Calculated properties

With PBE+D3(BJ), we obtain for GaB5N4P2 (space group Amm2, no. 38) (at 0.5 GPa) a lattice constant a of 6.625 Å, a lattice constant b of 2.823 Å, a lattice constant c of 15.15 Å, a density of 2.834 g/cm³, a mean distance to the nearest neighbour of 1.560 Å and a shortest distance from N to its first shell of neighbours of 1.385 Å. Calculations on perovskite lanthanum scandate (+3% uniaxial strain along [001], other dimensions held) with PBEsol yield an energy relative to the unstrained cell of 10.36 meV/atom and a uniaxial stress, positive in tension of 8.378 GPa.